Computed values

| formula | symmetry | functional | bulk modulus [GPa] |
|---|---|---|---|
| CrTe2I | No. 12 | rVV10 | 25 |
| V4AlB5 | Amm2 | PET-MAD-S 1.6 (machine-learned potential) | 194 |
| Ag2ZnAsS4 | No. 82 | PET-MAD-S 1.6 (machine-learned potential) | 57 |
| Sc-Ru-Zn compound Sc4RuZn | No. 123 | DFT (PBEsol) | 79 |
| La-Hf-Zr-Pt compound La2HfZrPt2 | No. 72 | PET-MAD-S 1.6 (machine-learned potential) | 82 |
| YRu4As6P6 | No. 148 | SevenNet-l3i5 (machine-learned potential) | 139 |
| Pd3Sb2 | Ibam | DFT (PBEsol) | 127 |
| bismuth antimonide Bi5Sb7 | No. 8 | MACE-MPA-0 (machine-learned potential) | 33 |